First-principles data

r2SCAN+rVV10 predicts that monoclinic Tl3HgSe2 (C2/m) has a ΔEf of -0.32 eV atom⁻¹. r2SCAN predicts that tetragonal Ti2WZn (P4/mmm) has a ΔEf of -0.08 eV atom⁻¹. r2SCAN gives NaIrAsO6 (P-31c) a ΔEf of -1.17 eV atom⁻¹. r2SCAN predicts that Ta3Fe2 (P4/mmm) has a ΔEf of -0.02 eV atom⁻¹. r2SCAN+rVV10 gives monoclinic Al2Te2BrCl (Cm) a ΔEf of -0.97 eV atom⁻¹. r2SCAN+rVV10 predicts that trigonal CsMgInCl6 (P312) has a ΔEf of -1.94 eV atom⁻¹. r2SCAN predicts that tetragonal Mg4NiAu3 (P4/mmm) has a ΔEf of -0.47 eV atom⁻¹. r2SCAN gives rhombohedral Sc8P3Te4Se (R-3m) a ΔEf of -1.59 eV atom⁻¹. r2SCAN+rVV10 gives triclinic C12H18N4O6U (P-1) a ΔEf of -0.56 eV atom⁻¹. r2SCAN predicts that tetragonal Pd4Zn3Al (I4/mmm) has a ΔEf of -0.67 eV atom⁻¹. r2SCAN predicts that tetragonal Ti5Co4Rh (P4/mmm) has a ΔEf of -0.49 eV atom⁻¹. r2SCAN predicts that tetragonal FeRh3 (I4/mmm) has a ΔEf of -0.09 eV atom⁻¹.